DFT results

* Au3MoTe4 (space group P-43m): mBEEF formation enthalpy -0.19 eV per atom
* Bi2RuLiO6 (space group R3): DFT-PBEsol (remark: not the ground state) formation enthalpy -1.34 eV per atom
* AlFeRuCr (space group F-43m): PET-OMat-S (machine-learned potential) formation enthalpy -0.23 eV per atom
* Al5NPAs3 (space group Imm2): DFT-HSE06 formation enthalpy -0.62 eV per atom
* CuSr2LiO4 (space group P4/mmm): vdW-DF2 formation enthalpy -2.32 eV per atom
* Be2Sn2P3Bi (space group C2): vdW-DF2 formation enthalpy -0.10 eV per atom
* In3PtPd (space group P2/m): DFT-PBEsol formation enthalpy -0.49 eV per atom
* NiAu4 (space group I4/mmm): MACE-MPA-0 (machine-learned potential) formation enthalpy 0.04 eV per atom